Relaxed structures from a DFT study of these cases:
- C on N's site with added H near the interface of SiO2 on the polar faces of GaN
- C on N's site near the interface of SiO2 on the polar faces of GaN

They can include metastable forms and reference structures, such as a clean host or a free molecule. Learned potentials proposed many of the starting structures, and made any amorphous part.

A periodic cell (CGa79H7N74O73Si33, charge +1, net moment 1 μB), relaxed in r2SCAN:
267
Lattice="11.4786 0 0 -0.4415 11.4701 0 0.483 -0.349 25.1699" pbc="T T T"
N 2.287 8.867 0.431
N 8.447 7.222 0.508
N 4.578 11.134 0.591
N 9.369 4.202 0.697
N 6.237 4.9 0.737
N 3.206 5.753 0.71
N 0.105 6.5 0.709
N 5.397 8.031 0.678
N 1.874 0.482 0.844
N 0.996 3.489 0.846
N 10.698 9.581 0.819
N 7.709 10.376 0.841
N 10.303 1.21 0.901
N 7.184 1.949 0.887
N 4.095 2.744 0.962
Ga 10.242 7.754 1.241
Ga 4.055 9.369 1.197
Ga 3.704 0.903 1.337
Ga 8.001 5.451 1.254
Ga 1.865 7.081 1.254
Ga 7.184 8.569 1.308
Ga 1.015 10.11 1.308
Ga 6.742 0.137 1.363
Ga 8.963 2.45 1.425
Ga 2.748 4.017 1.43
Ga 11.11 4.76 1.351
Ga 4.982 6.219 1.352
Ga 0.551 1.724 1.494
Ga 5.865 3.206 1.513
Ga 9.447 10.91 1.478
N 8.046 5.515 3.249
N 1.882 7.063 3.249
N 10.241 7.794 3.238
N 4.066 9.341 3.204
N 6.73 0.148 3.329
N 3.662 0.91 3.327
N 11.135 4.742 3.317
N 4.967 6.268 3.297
N 7.169 8.56 3.27
N 1.004 10.089 3.278
N 0.57 1.697 3.421
N 8.936 2.453 3.384
N 5.852 3.209 3.431
N 2.751 3.994 3.369
N 9.411 10.865 3.408
Ga 9.362 4.258 3.947
Ga 3.201 5.786 3.938
Ga 0.105 6.54 3.898
Ga 8.495 7.283 3.911
Ga 5.38 8.065 3.878
Ga 2.329 8.834 3.918
Ga 10.728 9.556 3.939
Ga 7.622 10.352 3.928
Ga 4.527 11.098 3.943
Ga 1.898 0.394 3.957
Ga 10.275 1.189 4.015
Ga 7.173 1.922 4
Ga 4.07 2.697 3.994
Ga 0.985 3.493 3.992
Ga 6.301 5.015 3.964
N 1.882 0.392 5.921
N 7.159 1.937 5.947
N 0.984 3.475 5.934
N 9.363 4.257 5.9
N 6.293 5.018 5.911
N 3.216 5.771 5.895
N 0.109 6.535 5.889
N 8.483 7.32 5.882
N 5.376 8.06 5.854
N 2.326 8.841 5.891
N 10.733 9.565 5.905
N 7.624 10.374 5.889
N 4.532 11.103 5.919
N 10.275 1.176 5.972
N 4.066 2.706 5.954
Ga 7.131 8.604 6.418
Ga 8.927 2.468 6.527
Ga 11.131 4.742 6.528
Ga 1.897 7.049 6.497
Ga 10.248 7.803 6.538
Ga 9.404 10.83 6.532
Ga 6.737 0.153 6.558
Ga 3.639 0.905 6.551
Ga 0.584 1.682 6.562
Ga 5.846 3.24 6.557
Ga 2.74 4.003 6.554
Ga 8.048 5.539 6.592
Ga 4.977 6.279 6.556
Ga 4.084 9.326 6.556
Ga 0.999 10.093 6.575
N 1.964 7.045 8.436
H 7.521 7.767 8.438
N 7.023 8.659 8.415
N 6.76 0.127 8.526
N 3.636 0.898 8.51
N 0.6 1.662 8.528
N 8.916 2.425 8.466
N 5.825 3.217 8.514
N 2.71 4.004 8.505
N 11.143 4.71 8.488
N 4.994 6.264 8.537
N 10.334 7.811 8.516
N 4.091 9.327 8.54
N 9.435 10.79 8.495
C 8.026 5.539 8.572
N 1.01 10.1 8.564
Ga 10.274 1.149 9.026
Ga 0.23 6.503 9.019
Ga 7.149 1.939 9.139
Ga 4.043 2.715 9.076
Ga 4.537 11.13 9.13
Ga 1.91 0.397 9.24
Ga 0.981 3.438 9.207
Ga 9.392 4.147 9.166
Ga 3.223 5.751 9.19
Ga 5.365 8.026 9.219
Ga 2.323 8.805 9.155
Ga 10.763 9.553 9.245
Ga 7.684 10.356 9.171
Ga 6.272 4.954 9.289
Ga 8.897 7.007 9.457
N 10.234 1.165 10.903
N 0.226 6.513 10.891
N 3.989 2.751 10.962
N 7.128 1.944 11.09
N 9.375 4.181 11.105
N 3.235 5.755 11.112
N 2.382 8.794 11.105
N 7.747 10.344 11.111
N 4.536 11.145 11.116
N 0.905 3.415 11.226
N 5.491 8.042 11.228
N 1.934 0.404 11.299
N 6.212 4.936 11.309
N 8.575 7.253 11.313
N 10.807 9.479 11.292
Ga 4.134 9.34 11.513
Ga 11.124 4.831 11.641
Ga 6.801 0.145 11.707
Ga 0.431 1.558 11.737
Ga 8.92 2.386 11.695
Ga 9.542 10.894 11.71
Ga 3.752 1.042 11.764
Ga 5.719 3.099 11.764
Ga 2.727 3.987 11.814
Ga 8.012 5.405 11.844
Ga 1.915 6.996 11.803
Ga 10.423 7.6 11.826
Ga 7.274 8.612 11.904
Ga 1.114 10.04 11.944
Ga 4.915 6.258 11.993
O 10.671 6.029 13.105
O 10.973 0.335 13.201
O 4.894 2.031 13.222
H 2.736 3.937 13.337
H 1.689 6.933 13.309
O 6.659 -0.187 13.443
O 8.942 1.98 13.457
O 8.223 5.253 13.614
O 7.416 8.921 13.692
O 1.473 9.758 13.683
O 4.807 6.389 13.806
Si 9.833 0.921 14.283
Si 9.639 5.559 14.298
Si 7.083 10.34 14.419
O 8.514 11.1 14.747
Si 4.982 2.419 14.831
O 6.08 3.634 14.88
O 3.157 8.071 14.929
O 10.189 4.234 14.999
Si 2.394 9.497 14.969
O 3.563 10.638 14.96
Si 3.933 6.668 15.145
O 3.532 2.904 15.344
O 2.825 5.471 15.319
O 9.642 6.827 15.298
O 10.59 1.662 15.498
O 5.462 1.189 15.747
O 1.01 3.462 15.713
O 6.109 10.226 15.719
Si 10.923 3.181 15.979
Si 2.514 4.011 15.951
O 7.381 5.848 16.038
Si 4.748 11.073 15.99
Si 6.795 4.317 16.176
O 1.541 9.587 16.321
Si 8.528 6.95 16.458
O 4.788 6.778 16.553
O 7.931 3.305 16.712
O 8.195 8.528 16.659
O 10.501 9.883 16.858
O 5.636 4.44 17.307
O 10.371 3.336 17.507
O 2.658 4.117 17.53
Si 0.491 9.606 17.523
Si 9.024 9.659 17.498
O 4.229 10.806 17.494
O 8.104 10.978 17.684
Si 5.28 5.929 17.872
O 9.128 6.474 17.881
Si 8.831 3.202 18.069
O 0.52 8.178 18.307
O 0.902 10.809 18.545
O 6.614 6.431 18.693
O 8.572 1.819 18.84
Si 2.755 4.875 18.936
O 4.078 5.819 18.939
Si 4.868 -0.167 19.027
Si 8.002 0.317 19
O 9.38 9.202 19.017
O 6.411 0.285 19.145
O 8.368 4.365 19.106
Si 8.146 5.973 19.076
O 1.463 5.813 19.193
O 3.978 1.168 19.279
Si 0.993 7.308 19.596
O 2.891 3.667 19.977
O 4.02 10.058 20.009
Si 1.185 -0.127 20.076
O 2.27 8.053 20.246
O 1.635 1.411 20.297
Si 3.115 2.107 20.294
O 8.135 11.073 20.345
Si 9.427 10.11 20.369
O 8.604 6.629 20.47
O 10.684 11.116 20.497
O 11.238 7.138 20.655
Si 2.866 9.387 20.943
O 1.673 10.472 21.065
Si 9.778 7.372 21.304
O 9.484 8.957 21.486
O 3.954 2.202 21.671
O 5.347 0.049 22.317
O 3.242 8.948 22.471
Si 4.829 1.483 22.8
O 9.671 6.762 22.83
O 5.73 8.966 23.392
O 4.911 4.474 23.503
O 11.061 4.588 23.538
O 1.111 7.658 23.5
O 6.044 2.243 23.573
O 9.76 2.234 23.618
O 8.359 4.43 23.629
O 2.316 5.051 23.551
O 6.97 6.569 23.647
O 1.115 1.207 23.726
O 7.78 -0.237 23.801
O 4.27 6.917 23.791
O 8.313 8.643 23.831
Si 2.276 8.714 23.77
Ga 5.594 10.705 23.76
O 9.908 10.662 23.825
O 3.697 1.032 23.947
Ga 0.751 5.908 23.91
Si 8.525 7.057 23.933
O 1.621 10.21 23.874
Si 9.784 3.775 24.038
Ga 6.598 4.013 23.952
Ga 10.849 0.905 24.089
Si 3.766 5.39 24.078
Si 5.729 7.566 24.072
Si 2.302 0.289 24.25
Si 8.439 10.179 24.235
H 7.639 1.572 25.03
H 1.489 3.086 24.992
H 11.128 9.352 24.972
H 4.657 2.421 25.116

A periodic cell (CGa79H7N74O73Si33, charge +1, net moment 1 μB), relaxed in r2SCAN:
267
Lattice="11.4786 0 0 -0.4415 11.4701 0 0.483 -0.349 25.1699" pbc="T T T"
N 2.309 8.854 0.439
N 8.465 7.209 0.509
N 4.599 11.12 0.605
N 9.389 4.188 0.7
N 6.256 4.889 0.748
N 3.231 5.741 0.721
N 0.126 6.487 0.714
N 5.416 8.017 0.688
N 1.896 0.467 0.849
N 1.02 3.475 0.847
N 10.716 9.57 0.823
N 7.726 10.361 0.843
N 10.321 1.193 0.904
N 7.2 1.932 0.897
N 4.118 2.73 0.97
Ga 10.26 7.742 1.244
Ga 4.079 9.354 1.215
Ga 3.726 0.89 1.345
Ga 8.022 5.439 1.26
Ga 1.888 7.069 1.262
Ga 7.203 8.555 1.32
Ga 1.035 10.096 1.314
Ga 6.763 0.119 1.381
Ga 8.982 2.434 1.426
Ga 2.772 4.004 1.436
Ga 11.132 4.745 1.352
Ga 5.006 6.21 1.372
Ga 0.571 1.71 1.492
Ga 5.887 3.195 1.524
Ga 9.46 10.893 1.487
N 10.258 7.781 3.237
N 4.097 9.322 3.224
N 6.755 0.126 3.347
N 3.685 0.898 3.334
N 11.158 4.728 3.314
N 8.068 5.501 3.256
N 4.995 6.261 3.322
N 1.905 7.05 3.253
N 7.191 8.543 3.278
N 1.026 10.075 3.281
N 0.59 1.681 3.416
N 8.954 2.436 3.383
N 5.875 3.201 3.443
N 2.777 3.984 3.374
N 9.421 10.845 3.415
Ga 9.386 4.238 3.941
Ga 3.224 5.777 3.949
Ga 0.124 6.529 3.892
Ga 8.514 7.271 3.923
Ga 5.419 8.056 3.923
Ga 2.353 8.821 3.925
Ga 10.747 9.542 3.938
Ga 1.919 0.381 3.957
Ga 10.295 1.169 4.008
Ga 7.192 1.905 4.003
Ga 4.093 2.685 4.002
Ga 1.009 3.477 3.985
Ga 6.33 5.005 3.978
Ga 7.638 10.32 3.965
Ga 4.547 11.084 3.956
N 1.902 0.381 5.918
N 7.169 1.92 5.947
N 1.013 3.458 5.923
N 9.39 4.229 5.891
N 6.321 5.009 5.942
N 3.24 5.766 5.906
N 0.127 6.526 5.877
N 8.51 7.29 5.887
N 5.428 8.051 5.909
N 2.352 8.829 5.895
N 10.751 9.555 5.9
N 7.634 10.328 5.93
N 4.546 11.091 5.929
N 10.296 1.153 5.96
N 4.09 2.698 5.962
Ga 8.944 2.433 6.506
Ga 2.76 3.994 6.55
Ga 11.163 4.729 6.497
Ga 1.907 7.04 6.495
Ga 10.266 7.794 6.534
Ga 9.416 10.814 6.534
Ga 6.753 0.134 6.564
Ga 3.655 0.896 6.552
Ga 0.599 1.669 6.551
Ga 5.868 3.227 6.571
Ga 8.102 5.513 6.582
Ga 4.998 6.273 6.583
Ga 7.191 8.551 6.57
Ga 4.111 9.314 6.568
Ga 1.016 10.082 6.564
N 8.923 2.38 8.441
N 1.911 7.042 8.432
N 6.749 0.152 8.532
N 3.637 0.902 8.514
N 0.607 1.659 8.518
N 5.835 3.236 8.534
N 2.721 4.006 8.5
N 11.155 4.7 8.45
N 10.242 7.802 8.507
N 9.431 10.792 8.493
C 8.033 5.507 8.595
N 4.989 6.27 8.566
N 7.174 8.596 8.555
N 4.111 9.318 8.553
N 1.006 10.089 8.552
Ga 10.282 1.136 9.008
Ga 9.396 4.126 9.03
Ga 0.132 6.515 8.986
Ga 7.156 1.952 9.137
Ga 4.046 2.721 9.077
Ga 2.32 8.794 9.134
Ga 4.538 11.134 9.124
Ga 1.906 0.387 9.222
Ga 0.988 3.44 9.176
Ga 3.192 5.771 9.169
Ga 8.463 7.308 9.205
Ga 5.443 8.04 9.209
Ga 10.742 9.538 9.206
Ga 7.663 10.37 9.161
Ga 6.256 4.975 9.324
N 10.252 1.144 10.891
N 0.178 6.525 10.857
N 3.996 2.767 10.966
N 9.526 4.026 10.992
N 7.121 1.991 11.101
N 3.145 5.773 11.095
N 2.345 8.804 11.087
N 7.724 10.43 11.117
N 4.525 11.166 11.119
N 0.926 3.407 11.208
H 8.78 4.656 11.241
N 5.444 8.072 11.248
N 1.927 0.398 11.288
N 8.444 7.345 11.269
N 10.776 9.468 11.261
N 6.109 4.994 11.358
Ga 4.085 9.368 11.487
Ga 11.176 4.831 11.607
Ga 6.77 0.196 11.723
Ga 3.732 1.051 11.747
Ga 0.441 1.557 11.71
Ga 8.931 2.315 11.69
Ga 10.32 7.591 11.692
Ga 9.543 10.889 11.696
Ga 5.706 3.12 11.799
Ga 2.718 3.989 11.804
Ga 1.834 7.026 11.781
Ga 7.199 8.754 11.895
Ga 1.078 10.036 11.931
Ga 4.749 6.322 11.981
Ga 7.555 5.904 12.129
O 10.618 5.979 13.041
O 10.971 0.304 13.197
O 4.884 2.033 13.229
H 2.751 3.969 13.329
H 1.635 6.95 13.293
O 6.659 -0.148 13.463
O 8.963 1.971 13.461
O 8.221 5.144 13.566
O 7.365 8.938 13.701
O 1.48 9.773 13.666
O 4.825 6.387 13.808
Si 9.848 0.899 14.282
Si 9.64 5.516 14.26
Si 7.068 10.365 14.437
Si 4.965 2.419 14.836
O 8.512 11.096 14.763
O 6.066 3.632 14.879
O 3.169 8.078 14.899
O 10.163 4.204 14.99
Si 2.394 9.501 14.953
O 3.557 10.646 14.962
Si 3.935 6.678 15.145
O 9.604 6.805 15.23
O 3.515 2.912 15.339
O 2.826 5.483 15.316
O 10.614 1.645 15.492
O 0.999 3.491 15.71
O 6.1 10.244 15.739
O 5.44 1.199 15.767
Si 10.921 3.167 15.974
Si 2.508 4.024 15.95
O 7.367 5.838 15.998
Si 4.731 11.081 16.003
Si 6.785 4.308 16.175
O 1.545 9.563 16.309
Si 8.522 6.933 16.425
O 4.79 6.785 16.552
O 8.208 8.513 16.638
O 7.923 3.3 16.707
O 10.512 9.868 16.856
O 5.631 4.442 17.308
O 10.365 3.323 17.498
O 2.66 4.123 17.528
Si 0.504 9.592 17.52
Si 9.033 9.642 17.489
O 4.208 10.799 17.501
O 8.117 10.963 17.675
O 9.131 6.441 17.837
Si 5.282 5.933 17.872
Si 8.827 3.19 18.063
O 0.532 8.166 18.308
O 0.923 10.797 18.537
O 6.628 6.432 18.672
O 8.569 1.806 18.829
Si 2.763 4.868 18.941
O 4.084 5.819 18.942
Si 4.872 -0.18 19.033
Si 8.01 0.3 18.99
O 9.379 9.18 19.008
O 6.419 0.262 19.129
O 8.367 4.356 19.098
Si 8.159 5.966 19.056
O 1.47 5.802 19.2
O 3.994 1.161 19.289
Si 1.005 7.3 19.601
O 2.906 3.656 19.974
O 4.031 10.047 20.016
Si 1.198 -0.142 20.07
O 2.285 8.042 20.245
O 1.648 1.398 20.295
Si 3.128 2.096 20.303
O 8.145 11.06 20.334
O 8.624 6.625 20.441
Si 9.435 10.094 20.358
O 10.694 11.098 20.474
O 11.25 7.133 20.657
Si 2.877 9.374 20.949
O 1.68 10.456 21.063
Si 9.787 7.361 21.3
O 9.492 8.946 21.479
O 3.963 2.191 21.68
O 5.362 0.037 22.326
O 3.259 8.933 22.472
Si 4.845 1.472 22.808
O 9.67 6.745 22.819
O 5.743 8.956 23.406
O 4.932 4.467 23.507
O 11.075 4.585 23.539
O 1.135 7.643 23.504
O 6.06 2.233 23.578
O 9.786 2.224 23.618
O 8.376 4.415 23.634
O 2.338 5.033 23.564
O 1.133 1.188 23.729
O 6.982 6.558 23.653
O 7.798 -0.248 23.802
O 4.283 6.908 23.801
O 8.331 8.632 23.829
Si 2.3 8.698 23.779
O 9.924 10.648 23.823
Ga 5.611 10.696 23.772
Ga 0.774 5.894 23.919
Si 8.537 7.045 23.936
O 1.647 10.195 23.878
O 3.715 1.023 23.955
Si 9.803 3.764 24.042
Ga 6.616 4.002 23.962
Ga 10.867 0.889 24.095
Si 3.788 5.378 24.09
Si 5.744 7.555 24.084
Si 8.456 10.167 24.238
Si 2.323 0.274 24.256
H 7.648 1.552 25.04
H 1.517 3.073 24.993
H 11.145 9.344 24.976
H 4.683 2.407 25.124

A periodic cell (CGa79H7N74O73Si33, charge +1, net moment 1 μB), relaxed in r2SCAN:
267
Lattice="11.4786 0 0 -0.4415 11.4701 0 0.483 -0.349 25.1699" pbc="T T T"
N 2.3 8.856 0.428
N 8.455 7.207 0.508
N 4.59 11.118 0.598
N 9.378 4.189 0.702
N 3.218 5.741 0.713
N 0.116 6.49 0.7
N 5.405 8.015 0.684
N 1.882 0.468 0.839
N 1.007 3.472 0.835
N 6.244 4.887 0.751
N 10.705 9.573 0.815
N 7.716 10.36 0.842
N 10.309 1.193 0.898
N 7.19 1.93 0.896
N 4.107 2.727 0.962
Ga 1.875 7.073 1.248
Ga 10.254 7.745 1.229
Ga 4.067 9.353 1.206
Ga 3.712 0.885 1.333
Ga 11.126 4.748 1.337
Ga 8.009 5.439 1.251
Ga 7.191 8.555 1.31
Ga 1.026 10.097 1.301
Ga 6.751 0.116 1.376
Ga 8.972 2.433 1.421
Ga 2.759 4.001 1.419
Ga 4.99 6.209 1.365
Ga 0.558 1.708 1.486
Ga 5.874 3.189 1.52
Ga 9.449 10.896 1.484
N 1.893 7.054 3.239
N 10.256 7.787 3.225
N 4.088 9.318 3.217
N 6.745 0.123 3.344
N 3.671 0.888 3.321
N 11.155 4.732 3.302
N 8.058 5.501 3.265
N 4.98 6.254 3.319
N 7.181 8.54 3.273
N 1.019 10.075 3.269
N 0.575 1.679 3.412
N 8.944 2.44 3.383
N 5.86 3.195 3.443
N 2.761 3.979 3.357
N 9.409 10.851 3.413
Ga 9.389 4.239 3.919
Ga 6.317 4.999 3.948
Ga 3.198 5.772 3.931
Ga 0.117 6.532 3.884
Ga 8.514 7.28 3.896
Ga 5.407 8.052 3.913
Ga 2.343 8.822 3.92
Ga 10.742 9.553 3.927
Ga 1.905 0.378 3.952
Ga 10.281 1.173 4.016
Ga 7.185 1.9 4
Ga 4.067 2.673 3.983
Ga 0.998 3.473 3.977
Ga 7.629 10.318 3.963
Ga 4.536 11.081 3.951
N 1.877 0.376 5.911
N 7.166 1.91 5.946
N 4.024 2.653 5.937
N 1.008 3.442 5.915
N 9.432 4.224 5.871
N 6.074 4.93 5.91
N 3.162 5.76 5.883
N 0.107 6.53 5.873
N 8.542 7.334 5.86
N 5.418 8.041 5.897
N 2.344 8.831 5.892
N 10.754 9.591 5.888
N 7.628 10.313 5.927
N 4.539 11.087 5.923
N 10.271 1.17 5.97
Ga 8.927 2.454 6.541
Ga 11.214 4.718 6.524
Ga 1.877 7.052 6.505
Ga 10.313 7.856 6.54
Ga 9.404 10.827 6.545
Ga 6.75 0.113 6.57
Ga 3.623 0.864 6.559
Ga 0.584 1.662 6.566
Ga 5.776 3.103 6.564
Ga 2.743 3.98 6.557
Ga 4.86 6.314 6.582
Ga 7.179 8.54 6.58
Ga 4.106 9.315 6.574
Ga 1.018 10.089 6.579
H 6.736 5.114 6.666
Ga 8.495 5.638 6.673
N 1.924 7.044 8.436
N 6.759 0.127 8.53
N 3.63 0.883 8.513
N 0.6 1.664 8.527
N 8.911 2.453 8.47
N 5.805 3.189 8.502
N 2.706 4.001 8.501
N 11.147 4.713 8.473
C 8.008 5.527 8.538
N 4.962 6.265 8.537
N 10.281 7.826 8.495
N 7.197 8.55 8.545
N 9.431 10.809 8.499
N 4.13 9.304 8.551
N 1.02 10.093 8.559
Ga 10.269 1.163 9.03
Ga 0.157 6.528 9.017
Ga 7.149 1.939 9.145
Ga 4.024 2.703 9.085
Ga 4.539 11.12 9.141
Ga 1.903 0.39 9.249
Ga 0.977 3.444 9.211
Ga 9.406 4.184 9.178
Ga 6.243 4.949 9.249
Ga 3.193 5.76 9.198
Ga 5.46 8.014 9.223
Ga 2.336 8.792 9.155
Ga 10.758 9.556 9.231
Ga 7.675 10.34 9.185
Ga 8.541 7.302 9.251
N 10.222 1.184 10.903
N 0.219 6.523 10.878
N 3.973 2.752 10.964
N 7.115 1.953 11.089
N 9.363 4.198 11.092
N 3.216 5.76 11.115
N 2.372 8.796 11.102
N 7.736 10.364 11.128
N 4.529 11.146 11.123
N 0.89 3.426 11.224
N 8.518 7.284 11.218
N 5.483 8.043 11.238
N 1.922 0.408 11.299
N 6.201 4.943 11.264
N 10.791 9.491 11.265
Ga 4.126 9.335 11.505
Ga 11.112 4.851 11.637
Ga 6.792 0.156 11.718
Ga 0.421 1.565 11.739
Ga 8.905 2.405 11.691
Ga 10.356 7.599 11.714
Ga 9.531 10.906 11.702
Ga 3.743 1.043 11.771
Ga 5.707 3.113 11.753
Ga 2.712 3.995 11.816
Ga 8.002 5.456 11.78
Ga 1.892 7.002 11.804
Ga 7.263 8.62 11.917
Ga 1.097 10.036 11.937
Ga 4.907 6.261 11.978
O 10.631 6.046 13.072
O 10.965 0.346 13.194
O 4.878 2.039 13.218
H 2.714 3.937 13.338
H 1.668 6.933 13.31
O 8.93 1.99 13.449
O 6.651 -0.157 13.458
O 8.18 5.301 13.563
O 7.395 8.939 13.704
O 1.468 9.776 13.677
O 4.805 6.368 13.796
Si 9.825 0.935 14.275
Si 9.597 5.58 14.259
Si 7.074 10.362 14.425
O 8.511 11.115 14.749
Si 4.958 2.431 14.826
O 6.06 3.642 14.871
O 3.176 8.086 14.892
O 10.135 4.245 14.963
Si 2.395 9.502 14.955
O 3.555 10.652 14.958
Si 3.935 6.677 15.128
O 3.505 2.921 15.332
O 2.816 5.494 15.323
O 9.622 6.835 15.278
O 10.585 1.685 15.482
O 0.979 3.515 15.684
O 6.105 10.252 15.73
O 5.434 1.208 15.754
Si 10.893 3.214 15.949
Si 2.491 4.031 15.939
O 7.374 5.846 16.028
Si 4.737 11.088 15.99
Si 6.778 4.32 16.166
O 1.55 9.567 16.316
Si 8.519 6.953 16.445
O 4.788 6.795 16.539
O 7.904 3.299 16.704
O 8.19 8.532 16.658
O 10.509 9.873 16.853
O 5.619 4.449 17.297
O 10.349 3.365 17.482
O 2.629 4.113 17.522
Si 0.499 9.594 17.517
Si 9.031 9.656 17.492
O 4.219 10.808 17.493
O 8.122 10.983 17.678
Si 5.269 5.941 17.858
O 9.119 6.475 17.869
Si 8.816 3.209 18.054
O 0.524 8.168 18.305
O 0.911 10.797 18.541
O 6.603 6.439 18.683
O 8.574 1.825 18.83
Si 2.748 4.87 18.927
O 4.062 5.826 18.92
Si 4.877 -0.175 19.024
Si 8.013 0.32 18.991
O 9.385 9.2 19.013
O 6.422 0.273 19.134
O 8.348 4.369 19.094
Si 8.135 5.978 19.064
O 1.456 5.802 19.206
O 3.993 1.162 19.286
Si 0.993 7.302 19.596
O 2.905 3.662 19.968
O 4.033 10.048 20.006
Si 1.196 -0.135 20.071
O 2.272 8.046 20.244
O 1.646 1.405 20.293
Si 3.126 2.103 20.292
O 8.149 11.082 20.338
Si 9.433 10.108 20.364
O 8.599 6.628 20.459
O 10.697 11.104 20.499
O 11.235 7.141 20.655
Si 2.875 9.379 20.937
O 1.688 10.469 21.063
Si 9.772 7.37 21.295
O 9.475 8.954 21.483
O 3.961 2.199 21.673
O 5.353 0.039 22.321
O 3.256 8.937 22.465
Si 4.835 1.475 22.799
O 9.669 6.751 22.821
O 5.737 8.955 23.403
O 4.921 4.464 23.507
O 11.067 4.578 23.54
O 1.125 7.646 23.495
O 6.051 2.231 23.578
O 9.766 2.222 23.623
O 8.366 4.421 23.641
O 2.327 5.035 23.556
O 1.119 1.191 23.723
O 6.973 6.554 23.651
O 7.788 -0.248 23.803
O 4.275 6.907 23.794
O 8.318 8.628 23.835
Si 2.291 8.702 23.764
O 9.914 10.645 23.823
Ga 5.602 10.696 23.762
O 3.703 1.026 23.947
Ga 0.762 5.898 23.901
Si 8.529 7.041 23.931
O 1.635 10.196 23.87
Si 9.792 3.763 24.041
Ga 6.605 3.999 23.957
Ga 10.854 0.888 24.085
Si 3.776 5.379 24.08
Si 5.735 7.553 24.077
Si 2.31 0.277 24.244
Si 8.445 10.165 24.235
H 7.638 1.55 25.039
H 1.501 3.065 24.981
H 11.132 9.352 24.969
H 4.677 2.402 25.117
